Calculated properties

* Sn2YAl [I4/mmm, tetragonal]: r²SCAN+D3(BJ)+SOC atomic volume 23 Å³/atom
* Cd3Mg2S3Se2 [R3m, rhombohedral]: DFT-r2SCAN (remark: without LO-TO splitting) ω_max(Γ) 363 cm⁻¹